{"compound": "FeNiGa2 intermetallic", "space_group": "P4/mmm", "system": "Si substituting for Ga, sublattice concentration 1/16", "method": "HSEsol", "near-Fermi-level density of states (DOS, window half-width ≈ 0.4 eV) [states/eV per atom]": 0.230}
{"compound": "Ti2CuAl4 intermetallic", "space_group": "R3m", "method": "vdW-DF3-opt1", "near-Fermi-level density of states (DOS, window half-width ≈ 0.2 eV) [states/eV per atom]": 0.788}
{"compound": "Sn3Se3S", "system": "2D slab", "method": "DFT (r2SCAN)", "E_vac − E_VBM [eV]": 5.11}
{"compound": "ordered CdS0.4Se0.6", "space_group": "Cm", "system": "neutral S-site vacancy (site 2 of 2), 30-atom host supercell, chemical potentials taken from the elemental phases", "method": "r2SCAN+rVV10", "formation energy [eV]": 3.16}
{"compound": "Sr2MgBi2 intermetallic", "space_group": "Cmc21", "method": "DFT (PBEsol)", "B0 [GPa]": 29}
{"compound": "ordered La4AlSbSe1.5S0.5", "space_group": "C2/m", "method": "DFT (PBEsol)", "ΔHf [eV per atom]": -1.33}
{"compound": "Ba2AuO2Br", "space_group": "R-3m", "method": "DFT (r2SCAN)", "cell volume per atom [Å^3/atom]": 27.1}
{"compound": "Ca2ScPd4Ge3 (calcium scandium palladium germanide)", "space_group": "P-4m2", "method": "MACE-MPA-0 (machine-learned potential)", "ΔHf [eV per atom]": -0.78}
{"compound": "Pd2In3 intermetallic", "space_group": "P-3m1", "system": "Sn substituting for Pd, sublattice concentration 1/12", "method": "MACE-MPA-0 (machine-learned potential)", "energy of substitution [eV]": 2.01}
{"compound": "TiCr3C2Si2", "space_group": "P3m1", "system": "N substituting for C (next to 3 Cr and 3 Ti), sublattice concentration 1/8", "method": "DFT (r2SCAN)", "remark": "doubtful: it includes the strain energy of another functional's geometry", "energy of substitution [eV]": -1.37}
{"compound": "Ir2Co8NiPt", "space_group": "C2", "method": "MACE-MPA-0 (machine-learned potential)", "speed of sound (shear waves, polycrystal) [km s⁻¹]": 2.992, "θD from the mean sound velocity [K]": 431.5}
{"compound": "ordered Ga0.5Al0.5Te0.25Se0.25S0.5", "space_group": "Pm", "method": "PET-OMat-S+D3(BJ) (machine-learned potential)", "E_mix (ref. GaAlTeS and GaAlSeS, both P3m1) [meV per atom]": 1.718}
{"compound": "CdZn3Sn2O8", "space_group": "R-3m", "system": "neutral Cd-on-Zn antisite, 28-atom cell, from the pure elements", "method": "DFT (r2SCAN)", "formation energy [eV]": 0.88}
{"compound": "Ga2Se2Te", "space_group": "I41md", "method": "hybrid DFT (HSE06)", "calculated largest eigenvalue gap in the neighborhood of the Fermi level [eV]": 2.637, "calculated E_LUMO − E_HOMO [eV]": 2.637}
{"compound": "HgIn4P4S", "space_group": "R3m", "method": "DFT (LDA)", "remark": "doubtful: the gap is so narrow that the bands may be inverted", "orientationally averaged effective hole mass (harmonic average) [m_0]": 0.086}
{"compound": "ordered GeSe0.375S0.125Te0.5", "system": "2D slab", "method": "DFT (LDA)", "electron affinity [eV]": 3.79}